Simulation summary

Crystal & Method & Remark & Work of separation to the crystal's plain, relaxed faces [J/m²] & Work of cleaving the perfect crystal on the boundary's planes [J/m²] \\
\hline
the Σ43 (335)[1-10] symmetric tilt grain boundary in rock-salt ZrN & r2SCAN & not checked against measurements & 2.98 & 5.27 \\